DFT results

## Al1 O8 Se2 V1 [#14]
r²SCAN+U+rVV10 results
formation energy: -1.78 eV per atom

## Bi2CuO4 [P4/ncc]
r²SCAN results
formation energy: -1.16 eV per atom